Simulation summary

Within r2SCAN+rVV10, Ti_4 on clean MgO(100) (most stable horizontal arrangement) is found to have a shortest Ti-Ti distance in the cluster of 2.47 Å, a shortest bond length to surface O of 1.97 Å, an overall charge state of the cluster from Bader charge analysis of 0.07 e, a net Hirshfeld spin moment of the cluster of 0.0 Bohr magnetons and an energy to detach the cluster from the support with its shape held frozen (positive if bound) of 5.40 eV.
Within rev-vdW-DF2//r2SCAN+rVV10, the reaction Al(Me2amd)* + 2 F* → Al vacancy + AlF2(Me2amd)(g) (Me2amd = N,N'-dimethylacetamidinate) at a top Al atom (originally bonded to 5 F) on fivefold-coordinated site on the α-AlF3 (01-12) surface (1.92 nm² supercell) (remark: not checked against measurements) is found to have an E_des(etch product) of 5.25 eV.
15.6 O atoms per nm² between two hcp Ru(10-10) crystals (stack given from the bottom upwards, close-packed rows aligned) was studied in PBEsol + Landauer transport (remark: the same calculation in r2SCAN missed its lab check on sharp joins of pure metals; an idealized interface), where its resistance–area product (RA) equals 1.31 fΩ m², its 1 − T̄ (T̄ = mean electron transmission probability) equals 64.9 % and its ballistic Landauer conductance per unit area equals 0.4939 ×10¹⁵ S/m².
An N atom (bonded to 2 H and N, and to Si of the surface) of intact adsorbed N2H4 on bare NiSi(010), in the setting Pnma, whose b is the shortest axis (coverage 0.89 per nm²) was studied in r2SCAN+rVV10 (remark: the thin slab distorts; the surface is metastable, as it has a lower form; at best metastable, as a reacted form is lower), where its d_min(N–H) equals 1.02 Å, its max. N-H bond distance equals 1.03 Å, its d_N-N equals 1.46 Å, its bond length between adsorbate N and surface Si equals 1.94 Å and its perpendicular height above the outermost heavy atom of the adsorbate-free substrate equals 1.8 Å.
The reaction Si4H10(g) → Si2H5* + Si2H5* (dissociative adsorption; the two halves go to facing atoms of two dimer rows) at whichever two nearby dimer atoms give the lowest path (bare Si and bare Si) on clean Si(001)-(2×1) surface (2.36 nm² supercell) was studied in rev-vdW-DF2//r2SCAN+rVV10 (remark: not checked against measurements), where its pre-reaction adsorption energy, negative when bound equals -0.93 eV and its reaction energy relative to the separated reactants, product at the best site found equals -2.75 eV.
gaseous Co(O)H2 (name: dihydridooxocobalt) was studied in ωB97M-V without VV10//ωB97X-D3(BJ) (remark: a species has a lower, rearranged form), where its magnitude of the dipole moment equals 3.24 D.
Within detailed balance with unit sticking on rev-vdW-DF2, CH3 adsorbed on Si-terminated ZrSi2(021) (axes c < a < b) (remark: this method missed its lab check on binding energies) is found to have a log10 k_des(200 °C) in s⁻¹ of -12.3, a log10 k_des(300 °C) in s⁻¹ of -7.3 and a log10 k_des(400 °C) in s⁻¹ of -3.8.
Within CCSD(T)//ωB97X-D3(BJ), the CF2SO2OH + F⁺ + 2e⁻ channel in the electron ionization of gas-phase CF3SO3H (parent molecule: trifluoromethanesulfonic acid) (remark: not checked against measurements) is found to have a thermodynamic threshold energy at 0 K of 22.57 eV.
one Y atom on free-standing monolayer 1T-PtS2 with one S vacancy in the upper face was studied in HSE06+rVV10 on r2SCAN+rVV10 geometries (remark: the same calculation in r2SCAN+rVV10 missed its lab check), where its maximum binding energy over all sites, relative to the free atom (positive = bound) equals 6.80 eV, its ETS (through-sheet penetration, free atom = 0) equals -4.64 eV, its energy at the global minimum site vs. adatom on the pristine sheet equals -1.81 eV and its ETS for penetration vs. adatom on the pristine sheet equals 0.35 eV.
Hexamethyldisilazane adsorbed on amorphous HfO2 surface with an OH density of 6.7 nm⁻² (1.19 nm² surface unit cell, gas-phase pressure of 10 Pa) was studied in transition-state theory on r2SCAN+rVV10 (remark: not checked against measurements; one patch of a glass that a learned potential made), where its log10 of the equilibrium fractional coverage of the molecular (non-dissociated) precursor state at 250 °C, ignoring its reactions equals -5.0.
Within CCSD(T)//ωB97X-D3(BJ), the gas-phase dissociative ionization e⁻ + CH2SiMe3 → CH3Si(CH)(CH3)2⁺ (rearranged) + H + 2 e⁻ (parent molecule: trimethylsilylmethyl radical) (remark: not checked against measurements) is found to have a thermodynamic threshold energy at 0 K of 10.27 eV.
Within RPBE//rev-vdW-DF2, the elementary step CH3NH* → CH2NH* + H* at the Si/Ti-terminated (0001) surface of Ti5Si3 (remark: its magnetic state may differ from rev-vdW-DF2's; the program warned about an electronic state) is found to have an activation barrier relative to the adsorbed reactant of 0.88 eV.
Within r²SCAN, a nitrogen interstitial defect (N_i) in HfZrO4 (Cmmm, No. 65) is found to have a N–O nearest-neighbour bond length for charge +3 of 1.28 Å and a N–O nearest-neighbour bond length for charge +1 of 1.28 Å.
the gas-phase dissociative ionization e⁻ + GeCl3(OtBu) → GeCl2(OtBu)⁺ + Cl + 2 e⁻ was studied in ωB97M-V//ωB97X-D3(BJ) (remark: not checked against measurements), where its thermodynamic threshold energy at 0 K equals 11.57 eV.
Within r2SCAN+rVV10, the reaction [C5H5N]H* + Ru(EtCp)2 → [C5H5N]Ru(EtCp)* + EtCpH (Ru(EtCp)2 = bis(ethylcyclopentadienyl)ruthenium) at a full inhibitor layer of pyridine (bound by pyridine + H* → C5H6N*; 1.4 per nm²) on amorphous TiO2 surface with an OH density of 4.1 nm⁻² (surface cell area 1.46 nm²) (remark: one patch of a glass that a learned potential made; the reference layer relaxed to a lower form) is found to have a net Bader charge of the reacting H atom at the TS of 0.36 e, a net Bader charge of the reacting N atom at the TS of -1.27 e, a net Bader charge of the reacting Ru atom at the TS of 0.78 e and a net Bader charge of the reacting C atom at the TS of -0.16 e.
adsorbed HF on bare Ta(110) (adsorbed as the whole molecule, 0.81 per square nanometre) was studied in r2SCAN+rVV10 (remark: at best metastable, as a reacted form is lower in r2SCAN+rVV10), where its d_min(F_ads-Ta_surf) equals 2.32 Å and its largest change in F-H bond length on adsorption equals 0.063 Å.
Within r²SCAN, an O atom (bonded to 1 In, 1 Ga and 1 Zn; 2.65 Å from the defect) at an O vacancy holding two H (charge 0; as two H on metals; the missing O was bonded to 2 Ga and 1 Zn; nearest metals Ga at 1.9 Å, Zn at 2.1 Å, Ga at 2.5 Å, Ga at 3.1 Å and Zn at 3.4 Å) in a-InGaZnO4 (remark: such values missed their lab check; a learned potential made the glass) is found to have an oxygen-17 quadrupolar coupling C_Q of 4.88 MHz and a quadrupole asymmetry parameter η of 0.15.
Within RPBE at r2SCAN's lattice, As on Si's site next to interstitial H in 4H-SiC (P63mc) (4H polytype, charge 0, Cs symmetry, local vibrational mode: the 3rd highest of 3) is found to have an ω_harm of 1414 cm⁻¹.
Within ωB97X-D3(BJ), the transition state of the gas-phase silylation Ru(C2H5)Cp(CO)2 + SiHCl3 → Ru(SiCl3)Cp(CO)2 + C2H6 (on the S = 0 spin surface) is found to have a Ru-C distance (breaking bond) of 2.21 Å, an order of the breaking ruthenium-carbon bond from Mayer analysis of 0.81, a H-Si distance (breaking bond) of 1.90 Å, an order of the breaking hydrogen-silicon bond from Mayer analysis of 0.29, a forming Ru–Si bond length of 2.33 Å and a Mayer bond order of the forming Ru-Si bond of 0.88.
A C atom (bonded to 3 H and C; one of 3 alike) of intact adsorbed AlEt3 on a-Si3N4 with 4.3 NH2/nm² and 4.3 NH/nm² (adsorbed at a surface density of 0.86 × 10¹⁴ per cm²) was studied in r2SCAN ΔSCF on r2SCAN+rVV10 geometries (remark: its lab check passed, but had no case like this; one small patch, and a learned potential made the glass; the surface is metastable, as it has a lower form), where its C 1s core-level binding energy (CLBE, from the surface's pre-adsorption vacuum level, aligned to one measured peak) equals 288.14 eV.
Within ωB97M-V//ωB97X-D3(BJ), gaseous GaBr3(SMe2) (name: tribromo(dimethyl sulfide)gallium) is found to have an energy of the relaxed cation relative to the cation at the neutral geometry of -0.81 eV.
interstitial C near the interface of SiO2 on 4H-SiC(11-20) (0.9 Å into the amorphous SiO2 from interface 1, bonded to 1 C + 1 O at charge +2, bonded to 1 O at charge -2) was studied in TASK (remark: one site in one model; includes a wider rearrangement of the stack; the defect moves or rebonds away from this site; not converged with the cell's size; its depth differs with its charge; the same calculation in HSE06 missed its lab check), where its effective correlation energy U_eff at charge state 0 equals 3.21 eV and its effective correlation energy U_eff at charge state -1 equals -0.84 eV.
the gas-phase reaction WHCl5 → WCl4 + HCl was studied in ωB97M(2)//PBE0-D3(BJ) (remark: not checked against measurements), where its enthalpy of reaction at 298 K equals -18.6 kJ mol⁻¹.
Within rev-vdW-DF2, O substituted for one Ta atom 3.3 Å beneath the N-terminated (10-11) surface of ε-TaN (oxygen relaxes away from the ideal site) (remark: metastable, as the impurity lies over 1 eV lower away from the site) is found to have a vertical position of O above the clean surface's outermost atoms of -2.67 Å, an off-center displacement of O of 1.79 Å, a shortest O–Ta distance of 1.92 Å, a Bader net atomic charge Q(O) of -1.08 e and a maximum host-atom displacement of 0.25 Å.